{"compound": "β-Si3N4(0001) with 6.0 NH2/nm² and 6.0 NH/nm²", "system": "band of the symmetric N-H stretch of weakly hydrogen-bonded NH2 bonded to Si (5 modes per cell) at the reacting site after the step N-H* + MoF6 → N-MoF5* + HF, lateral cell size 1.5 nm²", "method": "rev-vdW-DF2", "remark": "not checked against measurements; other bonds also changed, which the equation doesn't show; the product may have lower forms", "IR band intensity per simulation cell (electric field along the surface normal) [km/mol]": 32}
{"compound": "H-terminated Ge(111) (one H per surface Ge atom)", "system": "band of the antisymmetric C-H stretch of CH3 bonded to N (the higher in wavenumber of 2 such; 3 modes per cell) at the reacting site after the step Ge-H* + Hf(NMe2)4 → Ge-Hf(NMe2)3* + HNMe2, lateral cell size 1.2 nm²", "method": "r2SCAN+rVV10", "remark": "not checked against measurements; the product may have lower forms", "IR band intensity per simulation cell (electric field along the surface normal) [km/mol]": 0.9}